Computed values

Mg2Zn4S3Te3 [P3m1] (on the lattice of Cd2Zn4S3Te3) was studied in PBEsol0, where its calculated direct band gap equals 1.894 eV. Al$_{7}$As$_{2}$Sb$_{5}$ [R3m, no. 160] was studied in MACE-MPA-0+D3(BJ) (machine-learned potential), where its lowest optical phonon frequency at Γ (imaginary shown as negative) equals 30.10 cm^-1.